DFT results

According to DFT-r2SCAN, NaAgP2O6 in #15 has an average QTAIM charge of Na of 0.91 e, an average QTAIM charge of Ag of 0.76 e, an average QTAIM charge of P of 3.84 e and an average QTAIM charge of O of -1.56 e.
According to DFT-r2SCAN, SrNi4Sb12 in #204 has an average QTAIM charge of Sr of 1.39 e, an average QTAIM charge of Ni of -0.23 e and an average QTAIM charge of Sb of -0.04 e.